Simulation summary

compound, space group, system, functional, remark, result
gas-phase reaction Se(OMe)2 → SeH(OMe) + HCHO, -, -, ωB97M-V//PBE0-D3(BJ), not checked against measurements, reaction enthalpy at 298 K 40.8 kJ/mol; Gibbs energy of reaction at 298 K and 1 bar -8 kJ/mol; Gibbs energy of reaction at 500 K and 1 bar -42 kJ/mol; Gibbs energy of reaction at 700 K and 1 bar -76 kJ/mol
gas-phase dissociative electron attachment e⁻ + GaMe2(iPr) → GaMe2 + iPr⁻, -, -, r2SCAN-D4//ωB97X-D3(BJ), not checked against measurements, thermochemical threshold energy at 0 K 2.95 eV
amorphous InGaZnO4 with a low mass density of 5.24 g cm⁻³, -, "In atom (neighbours O at 2.10, 2.10, 2.16 and 2.60 Å; nearest metal Zn at 2.91 Å; 2.24 Å from the defect) with the most spin in its sphere at an O vacancy (charge +1; the missing O was bonded to 1 In and 2 Zn; nearest metals Zn at 1.7 Å, In at 2.2 Å, Zn at 2.3 Å, Zn at 3.7 Å and In at 4.0 Å)", r2SCAN meta-GGA, not checked against measurements; a learned potential made the glass; this method's Ga and In couplings were 30 to 70% too small in two measured radicals; the isotropic part lacks core polarization; this form is never the stable one in HSE06, isotropic ¹¹⁵In hyperfine coupling 2951 MHz; principal ¹¹⁵In hyperfine value (smallest in size) 2866 MHz; principal ¹¹⁵In hyperfine value (middle in size) 2868 MHz; principal ¹¹⁵In hyperfine value (largest in size) 3121 MHz
gas-phase ion-pair process e⁻ + ZnH(SH) → ZnH⁺ + SH⁻ + e⁻, -, -, B2GP-PLYP-D3(BJ)//ωB97X-D3(BJ), not checked against measurements, thermochemical threshold energy at 0 K 9.30 eV
gaseous MoCp(CO)⁺, -, "triplet, cation of: carbonyl(cyclopentadienyl)molybdenum", r2SCAN-D4//ωB97X-D3(BJ), "the singlet is spin-contaminated, so the true gap is probably about twice this", electronic energy of the singlet relative to the triplet 0.28 eV
the aqueous oxidation of the Si-H bond of SiH(SiH3)2-H (a cluster model of silicon) by HO2⁻, -, "3 further explicit waters, etchant at 1 mol/L, multistep oxidation", r2SCAN-D4/SMD//B3LYP-D4, this method missed its lab check, "Gibbs energy barrier at 25 °C (largest rise from the reactants or any minimum reached first) 38.6 kJ/mol; log10 of the Eyring rate per bond in s⁻¹ (25 °C, 1 mol/L of etchant) 6.0"
gas-phase reaction Ta2(CH3O)10 → 2 Ta(CH3O)5, -, -, r2SCAN-D4//PBE0-D3(BJ), not checked against measurements, dissociation enthalpy at 298 K 145.6 kJ/mol
surface-hydroxylated m-HfO2(-111) (2.3 OH_t and 2.3 OH_br per nm²), -, "C atom (in C4H13HfN2; bonded to 3 H and N; one of 4 alike) of the adsorbed product of the step O-Hf(NMe2)3* → O-HfH(NMe2)2* + MeN=CH2 (earlier: Hf(NMe2)4 binds at O-H and loses NMe2 as HNMe2), adsorbed at an areal density of 0.76/nm²", r2SCAN+rVV10, the product may have lower forms, shortest bond length C-H 1.09 Å; longest bond length C-H 1.10 Å; bond length C-N 1.45 Å; height above the adsorbate-free surface's top heavy atom 3.5 Å
amorphous InGaZnO_x (In/Ga/Zn molar ratio 2/2/1), -, "O atom (bonded to 2 In and 1 Ga at 1.82 to 2.18 Å), pristine, quenched model 1", r2SCAN meta-GGA, such values missed their lab check; a learned potential made the glass, quadrupole coupling C_Q of ¹⁷O 6.09 MHz; field-gradient asymmetry η 0.21
amorphous InGaZnO_x (In/Ga/Zn molar ratio 4/2/3), -, "O atom (bonded to 1 In, 1 Ga and 1 Zn at 1.79 to 2.03 Å), pristine, quenched model 4", r2SCAN with semicore states, such values missed their lab check; a learned potential made the glass, quadrupole coupling C_Q of ¹⁷O 3.58 MHz
C54 titanium disilicide, Fddd, "orientation-averaged, single crystal, totally diffuse boundaries (p = 0), shortest axis a, longest c", PBEsol + a Boltzmann size-effect model, not checked against measurements; its bulk resistivity comes from a calculation that missed its lab check, thin-film resistivity at 295 K (5 nm thick) 22.6 μΩ cm; thin-film resistivity at 295 K (10 nm thick) 16.8 μΩ cm; thin-film resistivity at 295 K (20 nm thick) 13.7 μΩ cm; thin-film resistivity at 295 K (50 nm thick) 11.8 μΩ cm
an isolated pair of neutral I and Cs atoms, -, "lowest electronic state found, the interaction energy over the bare nuclei's repulsion", scalar-relativistic r2SCAN, not checked against measurements, screening function (1.4 Å apart) 0.00287; screening function (1.5 Å apart) 0.00222; screening function (1.6 Å apart) 0.00171; screening function (1.8 Å apart) 0.00102; screening function (2 Å apart) 0.000548; screening function (2.2 Å apart) 0.000234
*CH3N(CH3)CHCN(CH3)CH3 + *O → *CH3N(CH2)CHCN(CH3)CH3 + *OH on Co(0001), -, -, r2SCAN+rVV10//rev-vdW-DF2, the same calculation in rev-vdW-DF2 missed its lab check, activation barrier from the separately adsorbed reactants 1.17 eV
bare Ru(0001) slab, -, "C atom (bonded to 3 H and Si; one of 6 alike) of intact adsorbed SiMe3(NHSiMe3), adsorbed at an areal density of 0.99/nm²", r2SCAN ΔSCF on r2SCAN+rVV10 geometries, "its lab check passed, but had no case like this; at best metastable, as a reacted form is lower; the hole is probably overscreened in this small cell; a charge-transfer final state, so the main line may lie higher", "core-level C 1s binding energy (from the Fermi level, calibrated to one measured line) 284.64 eV"
amorphous InGaZnO_x (In/Ga/Zn molar ratio 4/1/1), -, "O atom (bonded to 3 In and 1 Ga; 3.85 Å from the defect) at interstitial H (charge -1; as a hydroxyl; nearest metals Zn at 2.3 Å, Ga at 2.5 Å, In at 2.5 Å, Zn at 2.7 Å and Ga at 2.8 Å)", r2SCAN meta-GGA, "such values missed their lab check; a learned potential made the glass; it may ionize in a larger cell; metals trap two of the electrons, and in HSE06 such forms are almost never as stable as charge +1", quadrupole coupling C_Q of ¹⁷O 1.91 MHz; field-gradient asymmetry η 0.86
α-quartz silicon dioxide, P3_221, "C–F complex (C_O–F_i), defect charge of -1", r2SCAN meta-GGA, -, Bader charge of Si (mean over 2 atoms 2.1 Å from the defect's centre) 3.10 e; Bader charge of O (one atom 2.7 Å from the defect's centre) -1.62 e; Bader charge of O (mean over 4 atoms 2.9 Å from the defect's centre) -1.62 e; Bader charge of Si (one atom 3.0 Å from the defect's centre) 3.23 e; Bader charge of O (one atom 3.1 Å from the defect's centre) -1.61 e; Bader charge of O (one atom 3.2 Å from the defect's centre) -1.61 e
rhombohedral molybdenum disulphide, -, Mo-site Re (Re_Mo), DD-RSH-CAM, a further charge may be stable, highest stable charge 1 e; lowest stable charge 0.00 e
gas-phase abstraction Ta((CH3)3CN)(N(CH3)2)3 + H → Ta((CH3)3CN)(CH3NCH2)(N(CH3)2)2 + H2, -, -, transition-state theory with Eckart tunneling on PW6B95-D3(BJ)//ωB97X-D3(BJ), not checked against measurements, "log10 of the rate constant in cm³ molecule⁻¹ s⁻¹ (100 °C, high-pressure limit) -11.1; log10 of the rate constant in cm³ molecule⁻¹ s⁻¹ (200 °C, high-pressure limit) -10.9; log10 of the rate constant in cm³ molecule⁻¹ s⁻¹ (300 °C, high-pressure limit) -10.7; log10 of the rate constant in cm³ molecule⁻¹ s⁻¹ (400 °C, high-pressure limit) -10.6"
reactant complex of the gas-phase reaction HfCpCl3 + SiH3NHSiH3 → Hf(N(SiH3)2)Cl3 + CpH, -, singlet; second reactant: a molecular model of an imide bridge; surface modeled: silicon nitride, PW6B95-D3(BJ)//ωB97X-D3(BJ), not checked against measurements, enthalpy at 298 K relative to the separated reactants -46.2 kJ/mol
the aqueous cleavage of the Si-N bond of SiF3-N(SiH3)2 (a cluster model of silicon nitride) by HF with H3O⁺, -, "3 further explicit waters, etchant at 1 mol/L, its parts already together, associative path", DLPNO-CCSD(T)/CBS//B3LYP-D4 plus ωB97M-V/SMD solvation, this method missed its lab check; ωB97M-V's Si-N barriers are far below those from measured etch rates, "Gibbs energy barrier at 25 °C (largest rise from the reactants or any minimum reached first) 53.8 kJ/mol; log10 of the Eyring rate per bond in s⁻¹ (25 °C, 1 mol/L of preassociated etchant) 3.4"
CuAu-ordered Ga0.5Al0.5As, -, "Al-site W (W_Al), ordered phase of the alloy", DD-RSH-CAM, "spin-orbit coupling matters here, and is left out; less sure for a partly filled d or f shell", transition level above valence band (+1/0) 1.18 eV; transition level below conduction band (+1/0) 0.85 eV; transition level above valence band (0/-1) 1.72 eV; transition level below conduction band (0/-1) 0.31 eV
non-crystalline In-Ga oxide of metal composition In:Ga = 1:1, -, "O atom (bonded to 1 In and 2 Ga; to 2 In and 2 Ga without the defect; 2.27 Å from the defect) at an O vacancy (charge +2; the missing O was bonded to 1 In and 2 Ga; nearest metals Ga at 1.8 Å, In at 2.3 Å, Ga at 2.7 Å, Ga at 2.8 Å and In at 3.2 Å)", LAK on r2SCAN geometries, such values missed their lab check; a learned potential made the glass; includes a lasting rearrangement of the glass, quadrupole coupling C_Q of ¹⁷O -3.35 MHz
wurtzite AlN with substitutional Mg (8.33% of cations) and substitutional O (8.33% of anions), -, "no applied stress, one SQS realization with cell contents Al44Mg4N44O4", GGA-PBEsol, the same calculation in r2SCAN+rVV10 missed its lab check, electromechanical coupling kt² 9.0 %
4H-SiC, P63mc, "O on C's site next to a vacancy of C, 4H polytype, charge +1, spin 1/2, on the hexagonal site of C and the quasi-cubic site of C, about Cs symmetry, nucleus: C with 4 Si at 1.87 to 1.90 Å, 1.87 Å from the atom with the most spin, mean of 2 alike", DD-PBE0 on HSE06 geometries, -, isotropic ¹³C hyperfine coupling a 24.2 MHz; axial ¹³C hyperfine coupling b (A∥ = a + 2b) 5.33 MHz; net spin on the atom (in its Voronoi cell) 0.054 electrons